Q: What does PET-MAD-S 1.6 (machine-learned potential) give for monoclinic BaSrGa8 (space group C2/m) (+1% uniaxial strain along [100])?
A: The average volume per atom is 21.7 Å³/atom.

Task: estimate the GFN1-xTB (tight binding) result for monoclinic Ge4Si3C (space group Cm) (-2.4% biaxial strain in the (001) plane).
Answer: D(E) averaged from about 0.2 eV below to about 0.2 eV above E_F 0.194 states/eV per atom, ΔE vs. the undeformed cell 9.982 meV atom⁻¹ and ⟨σ_∥⟩ (tension positive) -3.193 GPa

Q: What does DFT-PBEsol give for tetragonal Ca2CuFeO4 (space group P4/mmm) (+2.4% biaxial strain in the (001) plane)?
A: The unit-cell parameter a is 3.912 Å, the c-axis lattice parameter is 6.295 Å, the volumetric mass density is 4.543 g/cm³, the average nearest-neighbour interatomic distance is 2.084 Å, the minimum first-shell coordination distance d_min of Ca is 2.470 Å and the maximum distance from Ca to its first-shell neighbors is 2.553 Å.

Q: What does DFT-PBE give for hexagonal Mg3MnAl9Si5 (space group P-62m)?
A: The highest spin moment of any atom is 0.000 Bohr magnetons.